With GGA-PBEsol, we obtain for Zr_Au in beta-Ti3Au (Pm-3n, #223) (12.5% Zr doping) a D(E) averaged from about 0.4 eV below to about 0.4 eV above E_F of 1.199 states/eV per atom.